First-principles data

| Crystal | Space group | Functional | Theoretical bandgap energy [eV] |
|---|---|---|---|
| Hf₅Te | C2/m, monoclinic | r2SCAN+SOC | 0.00 |